DFT results

r²SCAN+U run on Ce2SCl4 (C2/c) finished: cerium site moment = 0.99 μB
r2SCAN run on BaAl₂Si₂ (I4/mmm) finished: bulk modulus K = 49 GPa
r2SCAN run on ZrNiSi₂ (Cmcm) finished: intraband plasma frequency = 3.23 eV, square root of the mean-square Fermi velocity = 5.40 ×10⁵ m/s, interconnect figure of merit ρλ = 27.0 ×10⁻¹⁶ Ω m², smallest principal plasma frequency = 2.17 eV, ħω_p (max) = 3.65 eV, product of resistivity and electron mean free path along the most favourable axis = 21.1 ×10⁻¹⁶ Ω m²
r2SCAN run on KCON₅ (P2₁/c) finished: N 2p PDOS per atom integrated over occupied states = 3.0, occupied N 2p band center relative to the valence band maximum = -4.60 eV
r2SCAN run on Y3IrGa3Si2 (P-62m) finished: R(450 nm) = 52 %, R(550 nm) = 48 %, R(633 nm) = 55 %, R(650 nm) = 55 %
r²SCAN+rVV10 run on Pt₂VSe₃ (P2₁/m) finished: V-projected spin moment magnitude from a calculation with spin-orbit coupling = 0.91 μB
r2SCAN run on Ni2TaGa (Fm-3m) finished: unscreened intraband plasma energy = 4.20 eV, energy of the lowest plasmon mode = 17.56 eV, solar absorptance αs (opaque) = 51 %, luminous transmittance of a 10 nm thick film = 24 %, absorptive part ε2 of the interband dielectric function averaged from 800 to 2500 nm = 24
r²SCAN+rVV10 run on NaTlAg2Te2 (P-3m1) finished: ΔHf = -0.41 eV/atom